Computed values

rev-vdW-DF2 run on CH3NCCH2 adsorbed on Ru/Si-terminated CsCl-type RuSi(110) (remark: this method missed its lab check) finished: ΔE_ads (negative for stable adsorption) = -1.86 eV, formation energy referenced to gas-phase CH4, NH3 and H2 = 3.24 eV
RPBE//rev-vdW-DF2 run on MoI4(ads) on Mo(321) (remark: the same calculation in rev-vdW-DF2 missed its lab check; some starts fell apart, so it may be short-lived) finished: ΔE_ads (negative for stable adsorption) = -4.55 eV, formation energy w.r.t. Mo(s) + HI(g) + H2(g) = -5.68 eV
RPBE-D3//r²SCAN+rVV10 run on CF2 on bare C-type (bixbyite) In2O3(111), coverage 0.56 per nm², intact (remark: not checked against measurements; electrons probably enter the slab's conduction band, so it's sensitive to the cell and method; a lower structure may have been missed; a bond of the surface opens) finished: binding energy to the surface (negative if bound) = -2.74 eV
CCSD(T)-corrected RPA+rSE//r²SCAN+rVV10 run on HF on the hydrogen-terminated diamond (111) surface (one H per top-layer C atom), coverage 1.14 per nm², intact (remark: not checked against measurements) finished: binding energy to the surface (negative if bound) = -0.07 eV
vdW-DF2 run on trimethyl(pyrrolidino)silane adsorbed on bare RuO2(110), coverage 0.85 per nm², intact (remark: the same calculation in r2SCAN+rVV10 missed its lab check; at best metastable, as a reacted form is lower in r2SCAN+rVV10) finished: binding energy to the surface (negative if bound) = -1.35 eV
RPBE//rev-vdW-DF2 run on cyclo[C(CH2CH3)(SiH3)CHCHCHCH] adsorbed on Si-terminated NiSi2(111) (remark: the same calculation in rev-vdW-DF2 missed its lab check) finished: ΔE_ads (negative for stable adsorption) = 0.43 eV, formation energy referenced to gas-phase CH4, SiH4 and H2 = 8.75 eV
HSE06-D3//r²SCAN+rVV10 run on iPrOH adsorbed on fluorinated α-Al2O3(0001), with 15.3 bridging F per nm², coverage 0.73 per nm², intact (remark: not checked against measurements) finished: binding energy to the surface (negative if bound) = -0.35 eV
HSE06-D3//r²SCAN+rVV10 run on B2H6 adsorbed on fluorinated monoclinic HfO2(001), with 7.6 bridging F per nm², coverage 0.95 per nm², intact (remark: not checked against measurements; one of several forms of this termination; the surface is metastable, as it has a lower form; at best metastable, as a reacted form is lower in r2SCAN+rVV10) finished: binding energy to the surface (negative if bound) = -0.57 eV
RPA@PBEsol//r²SCAN+rVV10 run on aniline adsorbed on α-cristobalite SiO2(101) with 2.4 OSiMe3 and 2.4 OH per nm², coverage 0.61 per nm², intact (remark: not checked against measurements; distant slab atoms move, so it may depend on the cell's size; one of several forms of this termination) finished: binding energy to the surface (negative if bound) = -0.67 eV
RPBE//rev-vdW-DF2 run on CH3C(CH3)O adsorbed on W(110) (remark: the same calculation in rev-vdW-DF2 missed its lab check) finished: ΔE_ads (negative for stable adsorption) = -0.73 eV, formation energy referenced to gas-phase CH4, H2O and H2 = 2.45 eV
rev-vdW-DF2 run on CH3CH(CH3)NCHCHNC(CH2)CH3 adsorbed on the Al/Ni termination of NiAl(110) (remark: this method missed its lab check) finished: ΔE_ads (negative for stable adsorption) = -2.53 eV, formation energy referenced to gas-phase CH4, NH3 and H2 = 7.09 eV
RPA@PBEsol//r²SCAN+rVV10 run on H2S adsorbed on hydroxylated wurtzite ZnO(0001), with 5.6 bridging OH per nm², coverage 0.92 per nm², intact (remark: not checked against measurements; the slab has an unscreened polarization field; at best metastable, as a reacted form is lower in r2SCAN+rVV10; a bond of the surface opens) finished: binding energy to the surface (negative if bound) = -0.21 eV
ωB97M-V//r²SCAN+rVV10 run on TiCl4 adsorbed on fluorinated hexagonal La2O3(0001), with 15.0 F per nm², coverage 0.83 per nm², intact (remark: not checked against measurements; one of several forms of this termination; the surface is metastable, as it has a lower form) finished: binding energy to the surface (negative if bound) = -0.99 eV
rev-vdW-DF2 run on F adatom on Ir(111) already carrying 16.5 Si atoms/nm², 1.03 nm² cell (remark: this method missed its lab check on clean surfaces; the layer has a lower arrangement that the search missed; the layer is metastable) finished: ΔE_ads (negative for stable adsorption) = -5.59 eV, adsorption energy relative to that on the clean surface (positive = destabilized) = -1.95 eV
r²SCAN+rVV10//rev-vdW-DF2 run on CH3CH2I(ads) on Ni(111) (remark: the same calculation in rev-vdW-DF2 missed its lab check) finished: ΔE_ads (negative for stable adsorption) = -1.18 eV, formation energy referenced to gas-phase CH4, HI and H2 = 0.20 eV
r²SCAN+rVV10//rev-vdW-DF2 run on Co(CO)4 on Si-terminated CoSi2(111) with a preadsorbed CO density of 3.6 × 10¹⁴ cm⁻², 1.12 nm² cell (remark: the same calculation in rev-vdW-DF2 missed its lab check on clean surfaces) finished: ΔE_ads (negative for stable adsorption) = -1.88 eV, adsorption energy relative to that on the clean surface (positive = destabilized) = 0.19 eV
RPA@PBEsol//r²SCAN+rVV10 run on H2S/monoclinic ZrO2(-111) adsorption system, bare surface, coverage 0.75 per nm², intact (remark: not checked against measurements; at best metastable, as a reacted form is lower in r2SCAN+rVV10) finished: binding energy to the surface (negative if bound) = -0.68 eV
vdW-DF2 run on SiH3(NMe2) adsorbed on Ru(0001), with a quarter layer of O in hcp hollows (2×2), coverage 0.99 per nm², intact (remark: not checked against measurements; at best metastable, as a reacted form is lower in r2SCAN+rVV10) finished: binding energy to the surface (negative if bound) = -0.78 eV
optB88-vdW//rev-vdW-DF2 run on HCl adsorbed on Si-terminated tetragonal WSi2(112) (remark: the same calculation in rev-vdW-DF2 missed its lab check) finished: ΔE_ads (negative for stable adsorption) = -0.30 eV
optB88-vdW//rev-vdW-DF2 run on SiF3N(CH3)2* on Si-terminated Mo3Si(110) (remark: the same calculation in rev-vdW-DF2 missed its lab check) finished: ΔE_ads (negative for stable adsorption) = -0.68 eV, formation energy with gas-phase CH4, NH3, SiH4, HF and H2 molecules as reference = -3.46 eV
RPBE-D3//r²SCAN+rVV10 run on atomic F adsorbed on Si(111), with one CH3 on each top Si atom, coverage 0.87 per nm² (remark: not checked against measurements; a bond of the surface opens) finished: binding energy to the surface (negative if bound) = -2.69 eV, adsorption energy with respect to 1/2 F2(g) = -1.71 eV
HSE06-D3//r²SCAN+rVV10 run on Si2H6 at the β-Si3N4(0001) surface with F and NH densities of 6.0 and 6.0 per nm², coverage 0.67 per nm², intact (remark: not checked against measurements) finished: binding energy to the surface (negative if bound) = -0.44 eV
r²SCAN+rVV10//rev-vdW-DF2 run on Ir(Me-amd)(CO)2 adsorbed on Si-terminated IrSi(011) (axes b < a < c), Me-amd: N,N'-dimethylacetamidinate (remark: the same calculation in rev-vdW-DF2 missed its lab check) finished: ΔE_ads (negative for stable adsorption) = -4.15 eV, formation energy E_f with respect to solid iridium and gaseous CH4, NH3, H2O and H2 = 6.19 eV
RPBE//rev-vdW-DF2 run on atomic chlorine adsorbed on Si-terminated Mo5Si3(110) (remark: the same calculation in rev-vdW-DF2 missed its lab check) finished: ΔE_ads (negative for stable adsorption) = -3.35 eV, energy of formation from HCl(g) and H2(g) = -1.15 eV
r²SCAN+rVV10//rev-vdW-DF2 run on atomic I adsorbed on Al-terminated θ-CuAl2(001) (remark: the same calculation in rev-vdW-DF2 missed its lab check) finished: ΔE_ads (negative for stable adsorption) = -2.98 eV, energy of formation from HI(g) and H2(g) = -1.89 eV
r²SCAN+rVV10 run on AlMe2Cl adsorbed on hydroxylated bixbyite Y2O3(111), with 3.1 bridging OH per nm², coverage 0.52 per nm², intact (remark: not checked against measurements; counts from the monomer, though the vapour can be largely dimers) finished: binding energy to the surface (negative if bound) = -3.38 eV
ωB97M-V//r²SCAN+rVV10 run on Cl2 adsorbed on a bare anatase TiO2(101) slab, coverage 0.86 per nm², intact (remark: not checked against measurements) finished: binding energy to the surface (negative if bound) = -0.43 eV
rev-vdW-DF2 run on phenol adsorbed on bare C54-TiSi2(001), coverage 0.64 per nm², intact (remark: not checked against measurements; the thin slab distorts; the surface is metastable, as it has a lower form) finished: binding energy to the surface (negative if bound) = -1.33 eV
RPA@PBEsol//r²SCAN+rVV10 run on HF on clean Cu(111), coverage 1.14 per nm², intact (remark: not checked against measurements) finished: binding energy to the surface (negative if bound) = -0.01 eV
optB88-vdW//rev-vdW-DF2 run on H2 adsorbed on the Al/Sc termination of Al3Sc(111) (remark: the same calculation in rev-vdW-DF2 missed its lab check) finished: ΔE_ads (negative for stable adsorption) = -0.27 eV
HSE06-D3//r²SCAN+rVV10 run on hydroxylated rutile SnO2(110) with 4.7 terminal OH and 4.7 bridging OH per nm², with HCl adsorbed, coverage 0.78 per nm², intact (remark: not checked against measurements; depends on the slab's thickness; at best metastable, as a reacted form is lower in r2SCAN+rVV10) finished: binding energy to the surface (negative if bound) = -0.55 eV
r²SCAN+rVV10 run on TiCl4 adsorbed at the bare (110) facet of In0.5Ga0.5As, coverage 0.69 per nm², intact (remark: this method missed its lab check; the alloy is an ordered stand-in) finished: binding energy to the surface (negative if bound) = -1.08 eV